Q: What does r2SCAN meta-GGA give for CoSbTe (P213)?
A: The tellurium 5s occupation number per atom is 1.8, the occupied Te 5s band center relative to the valence band maximum is -11.63 eV, the tellurium 5p occupation number per atom is 4.2 and the occupied Te 5p band center relative to the valence band maximum is -3.49 eV.

Task: estimate the r2SCAN meta-GGA result for Lu2NS (P63/mmc).
Answer: lutetium 5d occupation number per atom 1.7, centre of gravity of the occupied Lu 5d states with respect to the Fermi energy -3.89 eV, lutetium 4f occupation number per atom 14, centre of gravity of the occupied Lu 4f states with respect to the Fermi energy -5.26 eV, nitrogen 2p occupation number per atom 4.1 and centre of gravity of the occupied N 2p states with respect to the Fermi energy -4.46 eV

Task: estimate the r2SCAN meta-GGA result for LaCoN3 (P-1).
Answer: lanthanum 5d occupation number per atom 1.5, occupied La 5d band center relative to the valence band maximum -3.38 eV, lanthanum 4f occupation number per atom 0.2, occupied La 4f band center relative to the valence band maximum -2.27 eV, cobalt 3d occupation number per atom 7.5 and occupied Co 3d band center relative to the valence band maximum -2.02 eV

Q: What does r2SCAN meta-GGA give for La2Ni4RhSb3 (P-4m2)?
A: The rhodium 4d occupation number per atom is 8.5, the centre of gravity of the occupied Rh 4d states with respect to the Fermi energy is -2.05 eV, the antimony 5s occupation number per atom is 1.5, the centre of gravity of the occupied Sb 5s states with respect to the Fermi energy is -10.20 eV, the antimony 5p occupation number per atom is 3.6 and the centre of gravity of the occupied Sb 5p states with respect to the Fermi energy is -3.75 eV.